First-principles data

r²SCAN predicts that antiferroelectric orthorhombic (Pbca) ZrO2 doped with nitrogen at 3.12% of the anion sites and compensated by vacancies at 1.56% of the oxygen sites (epitaxially constrained to the polar phase's +2% biaxially strained (001) plane, in its own most stable orientation, Zr32O61N2 cell) (remark: not checked against measurements) has an energy relative to the polar o-phase (Pca2_1) film of -15.7 meV per formula unit.